cyanospinel zinc potassium cyanide; DFT-r2SCAN; net spin moment 0.00 μB/atom
TlSbSe2 (P21/m); r2SCAN+rVV10; r2SCAN phonon thermal conductivity in the a direction at room temperature from Boltzmann transport theory 0.48 W m-1 K-1; κ_ph(300 K) parallel to b from the Peierls–Boltzmann equation at the r²SCAN level 1.05 W m-1 K-1; κ_L along c at room temperature (r2SCAN-BTE) 0.36 W m-1 K-1; phonon mean free path at which the normalized cumulative κ_L reaches 0.5 (BTE with r2SCAN, T = 300 K) 6.4 nm; average LTC at room temperature excluding isotope scattering, from r2SCAN Boltzmann transport calculations 0.62 W m-1 K-1; proportion of heat-carrying phonon scattering due to four-phonon interactions in an r2SCAN BTE calculation at room temperature 16.9 %
MoTe3O9 (P31c); r2SCAN+rVV10; crystal density 5.75 g/cm^3; decomposition energy (negative if stable) 32 meV/atom; crystal binding energy relative to isolated atoms 4.39 eV/atom
CoScO3 (R3c); G0W0 from r2SCAN; N_v*K* (holes, G_0W_0) 3.2; G₀W₀ quasiparticle hole mass in the direction of smallest mass 5.95 mₑ; maximum directional hole effective mass (G₀W₀) 8.47 mₑ; assured hole Fermi-surface complexity factor N_v*K* at the G₀W₀ level 3.2; assured G0W0 hole DOS effective mass 11.03 mₑ
SrPbNdCoTi2O9 (P3c1); r2SCAN+rVV10; bulk modulus B 202 GPa
Rb2BaFeCrO8 (R3m); DFT-r2SCAN; ⁵⁷Fe quadrupole splitting 0.07 mm/s
Be2B2O5 (P21), temperature: 300; Boltzmann equation in r2SCAN; orientation-averaged phonon thermal conductivity at room temperature from r²SCAN Boltzmann transport calculations 77.36 W m-1 K-1; κ_lat along the lowest-conductivity axis (T = 300 K, r²SCAN) 63.0 W m-1 K-1; r2SCAN Boltzmann-transport lattice thermal conductivity anisotropy (highest/lowest direction) at room temperature 1.61; mean phonon Γ/ω at room temperature (r2SCAN BTE) 0.30 %; off-diagonal share of the lattice thermal conductivity at room temperature from r2SCAN Boltzmann transport 0.36 %
Ba4MgGe2N6 (Fddd), (010) surface; DFT-r2SCAN; surface energy per unit area 0.74 J/m^2
TiBe2C2 (P-3m1); DFT-r2SCAN; atomic volume 8.1 Å^3/atom
CaDyTiNbO4N2 (Pc); MS2; atomic volume 11.8 Å^3/atom
InSn3Sb (Cc); Meep, on r2SCAN; polarization extinction ratio (PER) of the wire grid at 365 nm 40.3 dB; wire-grid transmittance T at λ = 365 nm 63 %
CsSbO3 (R-3); DFT-HSE06; net spin moment 0.00 μB/atom
K2TeSe (P31m); HSE06+D3; atomic volume 35.5 Å^3/atom
Ta4CoSi (P4/mbm); DFT-r2SCAN; net spin moment 0.00 μB/atom
C15 GdFe2; DFT-PBEsol; ρ_ph(300 K) along the most conductive axis 29.11 μΩ cm; mean spin polarization of the phonon-limited electrical conductivity -6 %; abs(mean current spin polarization), e–ph scattering only 6 %; maximum spin polarization of the phonon-limited current over all directions 6 %
GdCo3Ni2 (P6/mmm); DFT-r2SCAN; enthalpy of formation -0.13 eV/atom